When CrAg (C2/m, No. 12) is calculated with r²SCAN, the net spin moment is 0.00 Bohr magnetons per atom. When FePd7Be8 (Fd-3m, No. 227) is calculated with r²SCAN, the max. atomic moment is 0.87 μB, the net magnetization is 0.00 T, the magnitude of the spin polarisation P at the Fermi energy is 0.00 % and the ferromagnetic stabilization energy relative to the lowest competing magnetic order is -8 meV per magnetic atom. We ran r²SCAN on Y3CuTe5(1 3 0) surface (Cmcm, No. 63) and found that its surface energy per unit area is 0.36 J m⁻². When Hf2CdB3 (R-3m, No. 166) is calculated with r²SCAN, the net spin moment is 0.00 Bohr magnetons per atom.